Calculated properties

crystal, symmetry, method, remark, maximum zone-center phonon frequency (no LO-TO splitting) [1/cm]
YB6 (yttrium hexaboride), "Pm-3m, No. 221", GGA-PBE, without LO-TO splitting, 1331